Computed values

Within rev-vdW-DF2//r²SCAN+rVV10, the reaction Ru(tmm)(CO)3 → Ru(tmm)(CO)2* + CO* (Ru(tmm)(CO)3 = tricarbonyl(trimethylenemethane)ruthenium) at a full inhibitor layer of diethyl sulfide (bound by Et2S → C2H5S* + C2H5*; 2.2 per nm²), less one molecule per cell, on bare TiN(100) surface (1.78 nm² cell) (remark: not checked against measurements; from a constrained structure, not a true saddle) is found to have a transition-state energy relative to the separated reactants of -0.30 eV, an activation energy from the adsorbed state of 0.59 eV and a TS energy on the inhibited surface relative to that on the uninhibited surface, each at its best site of 0.00 eV. The reaction HfCp(NMe2)3 → Hf(C5H5)(NMe2)2* + NMe2* (HfCp(NMe2)3 = (cyclopentadienyl)tris(dimethylamido)hafnium) at a full inhibitor layer of 1-octanethiol (bound by OctSH → C8H17S* + ½ H2; 6.1 per nm²) on W (110), bare (1.48 nm² cell) was studied in rev-vdW-DF2//r²SCAN+rVV10 (remark: not checked against measurements; a structure isn't fully relaxed; a surface atom is drawn up, over an unknown barrier; from a constrained structure, not a true saddle), where its transition-state energy relative to the separated reactants equals 10.81 eV, its activation energy from the adsorbed state equals 11.25 eV and its TS energy on the inhibited surface relative to that on the uninhibited surface, each at its best site equals 13.19 eV. Within rev-vdW-DF2//r²SCAN+rVV10, the reaction O-[C3H9Si]* + GaMe3 → O-GaMe2* + [C3H9Si]Me (GaMe3 = trimethylgallium) at a full inhibitor layer of (dimethylamino)trimethylsilane (bound by SiMe3(NMe2) + H* → SiC3H9* + C2H7N; 2.5 per nm²) on amorphous HfO2 surface bearing 6.7 OH groups per nm² (1.19 nm² cell) (remark: not checked against measurements; one patch of a glass that a learned potential made) is found to have a transition-state energy relative to the separated reactants of 1.87 eV, an activation energy from the adsorbed state of 2.28 eV, an energy change of reaction from isolated reactants to adsorbed products of -0.27 eV and a net reaction energy with reactants and products at infinite separation of 0.17 eV. The reaction Ru(tmm)(CO)3 → Ru(tmm)(CO)2* + CO* (Ru(tmm)(CO)3 = tricarbonyl(trimethylenemethane)ruthenium) at a full inhibitor layer of imidazole (bound by imidazole → C3H3N2* + ½ H2; 4.4 per nm²), less one molecule per cell, on bare Ru(0001) (1.57 nm² cell) was studied in rev-vdW-DF2//r²SCAN+rVV10 (remark: not checked against measurements; the inhibitors move aside, over an unknown barrier; the top may be a constrained point on the way into the layer), where its transition-state energy relative to the separated reactants equals 0.61 eV and its TS energy on the inhibited surface relative to that on the uninhibited surface, each at its best site equals 3.95 eV.